Computed values

crystal & case & theory & remark & result \\
\hline
monoclinic HfO2 & complex of a W dopant on a Hf site and a S dopant on an O site, charge +2, on the O site with 3 Hf at 2.04 to 2.14 Å, atom: W with 6 O at 1.87 to 2.17 Å and 1 S at 2.28 Å, part of the defect & PBEsol ΔSCF on r2SCAN geometries & such values missed their lab check, which had only other elements & core-level W 4f binding-energy shift (relative to W on Hf's site at charge +2) -0.53 eV \\
amorphous HfO2/monolayer WSe2 stack & W atom (bonded to 1 H at 1.88 Å and 5 Se at 2.49 to 2.53 Å; bonded to the added H; 3.1 Å into the monolayer WSe2 from the other interface) at a Se vacancy with added 2 H (charge -1; spin moment 1 μB; 2.0 Å into the monolayer WSe2 from the interface) in a stack & HSE06 ΔSCF on HSE06+D3(BJ) geometries & atoms' shifts narrowly missed their lab check; one small model of the interface; the mean of any spin-split line & core-level W 4f binding-energy shift (relative to the mean line inside the monolayer WSe2 without the defect) -0.56 eV \\